* Al(001)/SrF2(111) (fluorite type) stack: r2SCAN+rVV10 with HSE06 band edges electron barrier 2.87 eV
* BaSrTi2O6(100) [perovskite (110)] with an Au(111) overlayer, lattice match 3: r2SCAN+rVV10 with HSE06 band edges (remark: this method failed a lab check: a barrier's change between two metals on one substrate) electron barrier 0.416 eV, hole barrier 2.89 eV
* ZnGa2O4(110) with a CuAu3(110) overlayer, lattice match 2: r2SCAN+rVV10 with HSE06 band edges (remark: this method failed a lab check: a barrier's change between two metals on one substrate) electron barrier 1.13 eV, hole barrier 3.29 eV
* SrCaSn(101) with a Hf(10-10) overlayer, lattice match 2: r2SCAN+rVV10 with HSE06 band edges (remark: this method failed a lab check: a barrier's change between two metals on one substrate) electron barrier 0.0938 eV, hole barrier 0.525 eV
* InSe(0001) [P-6m2] with a LaMg3(110) overlayer, lattice match 2: r2SCAN+rVV10 with HSE06 band edges (remark: this method failed a lab check: a barrier's change between two metals on one substrate) electron barrier 0.639 eV, hole barrier 0.462 eV
* Pt(111) on Zr-ended CaZrO3(010) (orthorhombic perovskite structure): r2SCAN+rVV10 with HSE06 band edges electron barrier 3.04 eV
* 4H-SiC–a-LaNbO4 interface: r2SCAN with hybrid band edges (remark: a learned potential made the glass; this method failed a lab check: barrier for electrons) electron barrier -0.123 eV
* Im-3m Nb(100) on Pmc21 ScAlN2(010) [wurtzite (10-10)]: r2SCAN+rVV10 with HSE06 band edges (remark: this method failed a lab check: a barrier's change between two metals on one substrate) electron barrier 1.65 eV, hole barrier 2.56 eV
* Cr(110)/HfO2(001) (tetragonal zirconia structure) stack: r2SCAN+rVV10 with HSE06 band edges electron barrier 1.76 eV
* MgO(100) with a TaNi2(001) overlayer: r2SCAN+rVV10 with HSE06 band edges (remark: this method failed a lab check: a barrier's change between two metals on one substrate) electron barrier 3.20 eV, hole barrier 3.49 eV
* cubic HfO2(111) with a TbMg(111) overlayer, lattice match 2: r2SCAN+rVV10 with HSE06 band edges (remark: this method failed a lab check: a barrier's change between two metals on one substrate; 4f levels left out) electron barrier 0.781 eV, hole barrier 4.65 eV
* Fm-3m Cu(111) on Cm ScAl3N4(010) [wurtzite (11-20)]: r2SCAN+rVV10 with HSE06 band edges (remark: this method failed a lab check: a barrier's change between two metals on one substrate) electron barrier 2.47 eV, hole barrier 2.57 eV
* CaBr2(010) with a BaNbO3(110) overlayer: r2SCAN+rVV10 with HSE06 band edges (remark: this method failed a lab check: a barrier's change between two metals on one substrate) electron barrier 1.66 eV, hole barrier 4.22 eV
* InGaAs2(100) [zincblende (110)] with a hexagonal C(0001) overlayer: r2SCAN+rVV10 with HSE06 band edges (remark: this method failed a lab check: a barrier's change between two metals on one substrate) electron barrier 0.0644 eV, hole barrier 0.495 eV
* Im-3m Mo(100) on P63mc GaN(10-10): r2SCAN+rVV10 with HSE06 band edges (remark: this method failed a lab check: a barrier's change between two metals on one substrate) electron barrier 1.16 eV, hole barrier 2.04 eV
* hexagonal MoS2(0001) with a ScAs(100) overlayer: r2SCAN+rVV10 with HSE06 band edges (remark: this method failed a lab check: a barrier's change between two metals on one substrate) electron barrier 0.272 eV, hole barrier 1.17 eV